[DFT (r2SCAN)] Fe4ZnGa11 (P2/m): magnetization M = 0.0 μB/atom
[DFT (r2SCAN)] Au3 Ga8 Y3 (C2/m): Ga 4p orbital occupancy per atom = 2.2, centroid of the occupied Ga 4p PDOS (EF = 0) = -3.74 eV